DFT results

At the PBEsol on HSE06 geometries level, a regular Si-Si bond with added H (charge -1; 0.3 Å into the amorphous SiO2 from the interface; nearest its centre are Si at 1.4 Å, Si at 1.8 Å and O at 1.9 Å) in a stack of SiO2 on Si(001) (remark: atoms' shifts narrowly missed their lab check; one small model of the interface; the passivant doesn't stay bonded at the defect) shows an initial-state Si 2p XPS shift produced by the defect at a single atomic site 1.4 Å from its center of -0.37 eV, an initial-state Si 2p XPS shift produced by the defect at a single atomic site 1.8 Å from its center of -0.36 eV, an initial-state O 1s XPS shift produced by the defect at a single atomic site 1.9 Å from its center of -0.42 eV, an initial-state O 1s XPS shift produced by the defect at a single atomic site 2.3 Å from its center of -0.38 eV, an initial-state Si 2p XPS shift produced by the defect at a single atomic site 2.5 Å from its center of -0.50 eV and an initial-state O 1s XPS shift produced by the defect at a single atomic site 2.8 Å from its center of -0.33 eV.
According to PBEsol on HSE06 geometries, a Si vacancy (charge +2; 0.7 Å into the 4H-SiC from the interface; nearest its centre are C at 0.5 Å, O at 1.4 Å and C at 1.6 Å) in a stack of SiO2-covered 4H-SiC(11-20) (remark: atoms' shifts narrowly missed their lab check; one small model of the interface; includes a wider rearrangement of the stack; atoms move off their sites) has a change in Si 2p binding energy on introducing the defect (initial-state model, single atom, lower in value of 2 kinds of site 3.0 Å from the defect centre) of 1.20 eV, a defect-induced chemical shift of the silicon 2p binding energy (initial state, one atom, higher-valued of 2 environments at 3.0 Å from the defect centre) of 1.27 eV, an initial-state O 1s XPS shift produced by the defect at a single atomic site 3.0 Å from its center of 3.15 eV, a Si 2p initial-state CLS induced by the defect, mean over 2 atoms at a distance of 3.1 Å from the defect centre, 3rd highest in value among 3 atom classes at that distance of 0.88 eV, a defect-induced Si 2p BE shift without final-state effects (one atom 3.1 Å from the defect center, 2nd highest signed value of the 3 site types there) of 1.09 eV and an initial-state Si 2p BE shift due to the defect for the atom with the highest of 3 distinct values 3.1 Å from its center of 1.26 eV.